Simulation summary

Al8SbAs7 [F-43m], I substituting for As, ordered alloy, Wyckoff position 4b, coordinated by 4 Al at an average distance of 2.48 Å
functional: hybrid DFT (HSE06)
remark: a further charge may be stable
max. stable charge state q: 2 e
minimum stable charge q_min: 0.00 e

InAl3As4 [P-43m], Sn substituting for In, ordered alloy
functional: r2SCAN with HSE06 band edges
remark: this method missed its lab check
max. stable charge state q: 1 e
minimum stable charge q_min: 0.00 e

GaAl7N8 [Cm], Ir substituting for Al, ordered alloy, Wyckoff position 4b, coordinated by 4 N at an average distance of 1.89 Å
functional: DD-RSH-CAM
max. stable charge state q: 2 e
minimum stable charge q_min: -3 e

InAl7N8 [Cm], Pd interstitial defect, ordered alloy
functional: r2SCAN with HSE06 band edges
remark: a lower state may be missing; a further charge may be stable; a charge may not be stable
max. stable charge state q: 4 e

stibnite (diantimony trisulfide), Sn substituting for Sb, Wyckoff 4c, CN = 5 (S), d_avg = 2.70 Å
functional: r2SCAN+rVV10 with HSE06 band edges
remark: a further charge may be stable; this method missed its lab check
max. stable charge state q: 1 e
minimum stable charge q_min: -1 e

MgZn7Se8 [F-43m], H substituting for Se, ordered-alloy host, Wyckoff position 16e, coordinated by 3 Zn and 1 Mg (mean bond length 2.47 Å)
functional: hybrid DFT (HSE06)
remark: this method missed its lab check
max. stable charge state q: 1 e
minimum stable charge q_min: -1 e

MgZnSe2 [P-4m2], Te on Se's site, an ordered alloy
functional: r2SCAN+rVV10 with HSE06 band edges
max. stable charge state q: 1 e
minimum stable charge q_min: 0.00 e

B20 ruthenium monosilicide, Li interstitial defect
functional: DD-RSH-CAM
remark: a lower state may be missing; the carriers may be the host's own; a further charge may be stable; this method missed its lab check
max. stable charge state q: 1 e
minimum stable charge q_min: 0.00 e

tetragonal barium metatitanate, Y substituting for Ti
functional: hybrid DFT (HSE06)
remark: the perfect host is probably unstable at 0 K; not checked against measurements
max. stable charge state q: 1 e

MgZn3Se4 [P-43m], Sn substituting for Zn, ordered alloy
functional: r2SCAN with HSE06 band edges
max. stable charge state q: 2 e
minimum stable charge q_min: 0.00 e

α-dibismuth triselenide, Li interstitial defect
functional: DD-RSH-CAM
remark: a lower state may be missing; this method missed its lab check
max. stable charge state q: 1 e
minimum stable charge q_min: 0.00 e

indium mononitride, Nb substituting for In
functional: hybrid DFT (HSE06)
remark: a further charge may be stable; this method missed its lab check
max. stable charge state q: 2 e
minimum stable charge q_min: 0.00 e

macedonite (lead(II) titanate), Au substituting for Pb
functional: DD-RSH-CAM
remark: this method missed its lab check
max. stable charge state q: 1 e
minimum stable charge q_min: -1 e

InAlP2 [P-4m2], interstitial Co
functional: hybrid DFT (HSE06)
remark: a lower state may be missing; this method missed its lab check
max. stable charge state q: 2 e
minimum stable charge q_min: 0.00 e

MgZnO2 [Pmc2_1], Bi substituting for Mg, ordered alloy
functional: DD-RSH-CAM
remark: a further charge may be stable
max. stable charge state q: 1 e
minimum stable charge q_min: 0.00 e

orthorhombic tritantalum pentanitride, Fe interstitial defect
functional: r2SCAN with HSE06 band edges
remark: a lower state may be missing; a further charge may be stable
max. stable charge state q: 4 e
minimum stable charge q_min: 0.00 e

hafnium zirconate [Cmmm], W substituting for Hf
functional: DD-RSH-CAM
max. stable charge state q: 2 e

rutile germanium(IV) oxide, Sr substituting for Ge
functional: r2SCAN with HSE06 band edges
remark: a further charge may be stable
max. stable charge state q: 0.00 e
minimum stable charge q_min: -2 e

Ge4SeS3 [P-1], C substituting for Ge, ordered alloy, Wyckoff position 2i with 2 S and 1 Se neighbors at an average distance of 2.47 Å
functional: r2SCAN+rVV10 with HSE06 band edges
remark: a charge may not be stable
max. stable charge state q: 2 e

ScAl7N8 [Cm], Ar interstitial defect, ordered alloy
functional: DD-RSH-CAM
remark: the carriers may be the host's own; a lower state may be missing; the guest may have taken a host atom's site; a further charge may be stable; this method missed its lab check
max. stable charge state q: 3 e

YAG (yttrium aluminium garnet) [Ia-3d], K substituting for Y
functional: hybrid DFT (HSE06)
remark: a further charge may be stable
max. stable charge state q: 1 e
minimum stable charge q_min: -2 e

silicon carbodiimide nitride [Aea2], Ir substituting for C
functional: DD-RSH-CAM
remark: the carriers may be the host's own; a charge may not be stable
max. stable charge state q: 2 e
minimum stable charge q_min: -4 e

polar orthorhombic zirconium(IV) oxide, Fe interstitial defect
functional: hybrid DFT (HSE06)
remark: a lower state may be missing; a further charge may be stable; this method missed its lab check
max. stable charge state q: 4 e
minimum stable charge q_min: -2 e

InAl3P4 [P-43m], Ge substituting for Al, ordered alloy
functional: r2SCAN with HSE06 band edges
remark: a further charge may be stable; this method missed its lab check
max. stable charge state q: 1 e
minimum stable charge q_min: 0.00 e